| crystal | symmetry | system | theory | remark | tensile σ_ideal (first true-stress peak) [GPa] | critical engineering strain εc at peak tensile stress [%] | Δσ_ideal/σ_ideal(pure host) [%] |
|---|---|---|---|---|---|---|---|
| elemental silicon | Fd-3m | ordered alloy with Bi on 1 of 16 Si sites, neutral Si15Bi supercell, space group F-43m, uniaxial tension along [111], all other stress components relaxed | RPBE | not checked against measurements; earlier instabilities weren't tested | 13.1 | 16.4 | -28.5 |